Computed values

We ran r²SCAN on YNiB4 (Pbam, #55) and found that its rigidity modulus is 152 GPa and its modulus of elasticity in tension is 365 GPa.